DFT results

HSE03 predicts that a neutral Zn vacancy in ZrCu4Zn (F-43m) (24-atom cell) has a density of states within about 0.4 eV of the Fermi level of 0.387 states/eV per atom.